First-principles data

1. Ca4Po3Te (space group Pm-3m, No. 221), (001) in-plane biaxial strain of +3.6%: PBEsol (remark: without LO-TO splitting) highest zone-center phonon 173 cm⁻¹
2. Cs2SnBrI3 (space group Immm, No. 71): DD-r2SCANH+SOC calculated smallest direct gap 1.519 eV